| Compound | Symmetry | System | Method | Remark | Result |
|---|---|---|---|---|---|
| aqueous conversion of [WO3(C3H4O3)]²⁻ (distorted trigonal bipyramidal, singlet, ligand bound by 1 alcohol O and 1 carboxyl O) to [WO2(C3H4O3)(OH)2]²⁻ (octahedral, singlet, ligand bound by 1 alcohol O and 1 carboxyl O) | - | balanced by liquid water; ligand, in any protonation state: L-lactate | ωB97M-V/SMD//B3LYP-D4 with no outer waters | not checked against measurements | standard Gibbs energy change at 25 °C 13.0 kJ/mol |
| amorphous ternary oxide containing gallium and zinc in a mole ratio of 1 to 5 | - | O atom (bonded to 1 Ga and 3 Zn; 2.77 Å from the defect) at an O vacancy (charge 0; the missing O was bonded to 5 Zn; nearest metals Zn at 1.9 Å, Zn at 2.0 Å, Zn at 2.1 Å, Zn at 2.4 Å and Zn at 2.6 Å) | r²SCAN | such values missed their lab check; a learned potential made the glass | nuclear quadrupole coupling constant C_Q of ¹⁷O -3.41 MHz; electric-field-gradient (EFG) asymmetry η 0.29 |
| amorphous InGaZnO₄ surface with 6.9 OH groups per nm² | - | band of the O-H stretch of OH bonded to Ga and In (one mode per cell) at the reacting site before the step O-H* + Si(OEt)4 → O-Si(OEt)3* + EtOH, 1.2 nm² cell | rev-vdW-DF2 | such values missed their lab check in r2SCAN+rVV10; one small patch, and a learned potential made the glass | ν̃_harm 3644 cm⁻¹ |
| adsorbate-free Rh(111) | - | Cl atom (in Cl3W; bonded to W, and to Rh of the surface) of the adsorbed product of the step WCl4* → WCl3* + Cl* (earlier: WCl5 dissociates at its bond to Cl), coverage 1.01 per nm² | r2SCAN+rVV10 | the product may have lower forms | interatomic distance between bonded Cl and W atoms 2.33 Å; Cl(adsorbate)-Rh(surface) bond distance 2.49 Å; height relative to the topmost heavy atom of the surface before adsorption 2.6 Å |
| CuAu-type As₂GaIn | - | silicon-vacancy pair (Si_In–Va_In), an ordered alloy, in its lowest form at each charge | r²SCAN | not checked against measurements | defect relaxation volume in charge state -1 at EF = E_VBM -41.9 Å³; relaxation volume at charge -1, Fermi level at the bottom of the conduction band -57.3 Å³; strain derivative of the defect formation energy, dE_f/dε, for biaxial tension in the (001) plane, q = -1, EF at the VBM 235 meV/%; lower limit over orientations of the formation energy vs. tensile strain slope, [100] uniaxial stress in the tetragonal setting, charge -1, Fermi energy at the valence band edge 69 meV/%; max. dE_f/dε over orientations (uniaxial stress ∥ [100], tetragonal cell, tensile ε > 0, q = -1, EF = E_VBM) 162 meV/% |
| the reaction Si2H6* → SiH3SiH2* + H* on Ru/Si-terminated CsCl-type RuSi(110) precovered with 2.1 tmm per nm² | - | 0.97 nm² cell, tmm: trimethylenemethane | harmonic transition-state theory on optB88-vdW//rev-vdW-DF2 | the same calculation in rev-vdW-DF2 missed its lab check on clean surfaces' barriers | common logarithm of the reaction probability per surface collision from the gas phase at 300 °C, layer blocking not included 0.0 |
| S vacancy near the interface of a-HfO₂ on ML WS₂ | - | 1.5 Å into the monolayer WS2 from interface 1, at a site bonded to 3 W | HSE06+D3(BJ) | one site in one model; one charge is only metastable; this method missed its lab check | mass-weighted atomic displacement on charge capture or emission, ΔQ (-1/-2) 2.9 amu^½ Å |
| SiC (silicon carbide) | P6₃mc, hexagonal | wurtzite structure, in tension along [10-10], other stresses relaxed | r²SCAN | - | length of the most stretched Si–C bond at 0% tensile strain 1.882 Å; length of the most stretched Si–C bond at 1% tensile strain 1.893 Å; length of the most stretched Si–C bond at 2.5% tensile strain 1.911 Å; length of the most stretched Si–C bond at 5% tensile strain 1.943 Å; length of the most stretched Si–C bond at 7.5% tensile strain 1.979 Å; length of the most stretched Si–C bond at 10% tensile strain 2.022 Å |
| bare Ti(0001) substrate | - | ordered monolayer of the amine C12H27N (R-NH2 → RNH2*, R = dodecyl), 4.49 molecules per nm², 1 per cell | BEEF-vdW on rev-vdW-DF2 geometries | not checked against measurements; r2SCAN+rVV10's magnetism here may be an artefact | work function of the surface without the monolayer 4.54 eV |
| sapphire (alumina) | - | germanium-vacancy pair (Ge_Al–Va_Al), charge -1, spin 1/2, about C1 symmetry, nucleus: Ge with 6 O at 1.84 to 1.95 Å, part of the defect, 7.94 Å from the atom with the most spin | r2SCAN on HSE06 geometries | the isotropic part lacks core polarization | ⁷³Ge Fermi contact hyperfine interaction 0.19 MHz; ⁷³Ge axial hyperfine parameter b (defined by A∥ = a + 2b) -0.01 MHz |
| Hacac* → acac* + H* on the Al/Ru-terminated RuAl(110) surface | - | Hacac: acetylacetone (enol), acac: acetylacetonate | harmonic transition-state theory on r2SCAN+rVV10//rev-vdW-DF2 | the same calculation in rev-vdW-DF2 missed its lab check on barriers; the slab's lower magnetic state isn't used | log10(kf/s⁻¹) at 200 °C 10.1; log10(kf/s⁻¹) at 300 °C 10.6; log10(kf/s⁻¹) at 400 °C 11.0; 300 °C reverse rate constant per site at unit coverages, log10(k/s⁻¹) 1.1; log₁₀ of the surface reaction probability per collision from the gas phase at 300 °C 0.0 |
| OH-terminated α-cristobalite SiO₂(101) with 4.9 single Si-OH groups per nm² | - | band of the O-H stretch of OH bonded to Hf (one mode per cell) at the reacting site after the step Hf-O-H* + GaMe3 → Hf-O-GaMe2* + CH4 (earlier: HfCl4 binds at O-H and loses Cl as HCl, then H2O replaces the grafted group's Cl with OH, releasing HCl (three times)), 1.6 nm² cell | rev-vdW-DF2 | such values missed their lab check in r2SCAN+rVV10; the product may have lower forms | ν̃_harm 3730 cm⁻¹ |
| amorphous Ga-Zn oxide (Ga:Zn = 1:1) | - | O atom (bonded to 2 Ga and 1 Zn; to 2 Ga and 2 Zn without the defect; 2.79 Å from the defect) at an O vacancy holding one H (charge -1; as H on metal; the missing O was bonded to 1 Ga and 2 Zn; nearest metals Ga at 1.7 Å, Zn at 2.0 Å, Zn at 2.3 Å, Zn at 2.8 Å and Ga at 3.6 Å) | HSE06 on r2SCAN geometries | such values missed their lab check; a learned potential made the glass; it may ionize in a larger cell; metals trap two of the electrons | nuclear quadrupole coupling constant C_Q of ¹⁷O 5.59 MHz |
| single H atom adsorbed on monolayer 1T-PtSe₂ | - | - | transition-state theory on HSE06//r2SCAN+rVV10 | the same calculation in r2SCAN+rVV10 missed its lab check on barriers; the prefactor is assumed, and may be tenfold off | adatom hop rate per path along the easy diffusion direction at 25 °C 980 s⁻¹; adatom hop rate per path along the easy diffusion direction at 100 °C 110000 s⁻¹; adatom hop rate per path along the easy diffusion direction at 250 °C 2.8e+07 s⁻¹; adatom hop rate per path along the easy diffusion direction at 400 °C 6.4e+08 s⁻¹ |
| monoclinic gallium oxide | - | calcium-indium pair (Ca_Ga–In_Ga), charge 0, spin 1/2, on the Ga site with 6 O at a mean 2.00 Å and the Ga site with 6 O at a mean 2.00 Å, about C1 symmetry, nucleus: O with 3 Ga at 1.86 to 1.95 Å, 2.76 Å from the atom with the most spin | HSE06 | - | ¹⁷O isotropic hyperfine coupling constant -8.17 MHz; axial component of the ¹⁷O hyperfine tensor, (A∥ − A_iso)/2 -7.42 MHz; ¹⁷O nuclear quadrupole coupling e²Qq/h 6.64 MHz; EFG asymmetry (Vxx − Vyy)/Vzz 0.15; N↑ − N↓ in the atom's Voronoi cell 0.040 electrons; spin-up minus spin-down s occupation in the atom's PAW sphere 0.001 electrons |
| HfSiO4 | I41/amd | La on Hf's site next to a vacancy of O, charge -1, atom: O with 1 Si at 1.60 Å, 1 Hf at 2.16 Å and 1 La at 2.35 Å, 2.4 Å from the defect | PBEsol ΔSCF on r2SCAN geometries | such values missed their lab check | ΔEB(O 1s) relative to the perfect crystal -0.71 eV |
| gas-phase ligand exchange PtH2(CH3)Cp + SiH4 → PtH3Cp + SiH3CH3 | - | - | ωB97M-V//ωB97X-D3(BJ) | not checked against measurements | ΔH_rxn at 298 K -69.8 kJ/mol; ΔG_rxn (100 °C, 1 bar) -80.7 kJ/mol; ΔG_rxn (200 °C, 1 bar) -83.7 kJ/mol; ΔG_rxn (300 °C, 1 bar) -86.8 kJ/mol; ΔG_rxn (400 °C, 1 bar) -89.9 kJ/mol |
| the reaction 1/2 [ScCl3]2(g) + SiCl4(g) + 7/2 H2(g) → ScSi(s) + 7 HCl(g) | - | - | RPBE//rev-vdW-DF2 | this method missed its lab check, putting depositions too far uphill | ΔE_rxn (electronic) 6.31 eV; Gibbs free energy of reaction at 200 °C and 1 bar partial pressure of each gas 4.91 eV; Gibbs free energy of reaction at 300 °C and 1 bar partial pressure of each gas 4.62 eV; Gibbs free energy of reaction at 400 °C and 1 bar partial pressure of each gas 4.33 eV |
| amorphous phase of Y₂Si₂O₇ | - | one N2 molecule, at one cell's lowest site, centred 2.34 Å from the nearest atom of the undisturbed glass, closest contact N to O 2.45 Å | rev-vdW-DF2 on r2SCAN+rVV10 geometries | not checked against measurements; a learned potential made the glass | incorporation energy E_inc (free-gas reference, negative means bound) 0.61 eV |
| splitting of Ni(PF₃)₄* into Ni(PF₃)₃* and PF₃* on the Ni₂Al₃(101̄1) surface with aluminum as the outermost layer | - | - | optB88-vdW//rev-vdW-DF2 | the same calculation in rev-vdW-DF2 missed its lab check; only an estimate, as no saddle converged | ETS − EIS, with the adsorbed reactant as initial state 0.68 eV; transition-state energy relative to the gas-phase reactant 0.00 eV |
| heavily Ca-doped ZnO (P6₃mc) at a doping level of 5.9×10²⁰ cm⁻³ (1.39% of Zn replaced) | - | periodic array of neutral dopants, at the undoped r2SCAN lattice, no spin-orbit coupling | r²SCAN | not checked against measurements | valence-band shift ΔEv relative to the undoped crystal, aligned at the host cores -0.002 eV; spectral weight retained by the valence band edge 98 %; VBM weight on Ca 0.1 %; CBM shift upon doping, with host-core alignment 0.042 eV; Bloch character retained by the conduction band edge 98 %; CBM weight on Ca 0.3 % |
| a Ge dangling bond (backed by three Si) near the interface of SiO2 on relaxed Si0.75Ge0.25(001) | - | 0.5 Å into the Si0.75Ge0.25 from interface 2, total charge +1, reaction: Ge-H → bare Ge + H in a nearby bond | r2SCAN + harmonic transition-state theory | one path at one site in one model; the products have a lower arrangement; only H's modes are counted; no tunnelling; the same calculation in HSE06 missed its lab check | ratio of reverse rate constants for H and D, kr(H)/kr(D), at 125 °C 1.9; ratio of reverse rate constants for H and D, kr(H)/kr(D), at 400 °C 1.6 |
| polar orthorhombic (Pca21) Hf₀.₇₅Zr₀.₂₅O₂ with Y on 12.5% of the cation sites and compensating vacancies on 3.12% of the O sites | - | stress-free, one quasi-random Hf21Zr7Y4O62 cell | HSE06 | - | mean static k value at fixed strain 22.7; εa at fixed strain (static, long axis) 19.4; static relative permittivity εr along the b axis at constant strain 22.8; εcc(0) at fixed strain, c being the polar axis 26.0 |
| 2H-WSe2 (P63/mmc) with O on 2.08% of the Se sites (6.7×10²⁰ cm⁻³) | - | bulk layered crystal, periodic array of neutral dopants, at the undoped r2SCAN+rVV10 lattice, no spin-orbit coupling | LAK on r2SCAN+rVV10 geometries | not checked against measurements | doping-induced shift of the lowest level of the split conduction band edge 0.028 eV; spectral weight of the lowest CBM-derived level 86 %; conduction band edge shift ΔEc on doping (second-lowest split level) 0.125 eV; spectral weight carried by the second-lowest level arising from the conduction-band-edge splitting 10 % |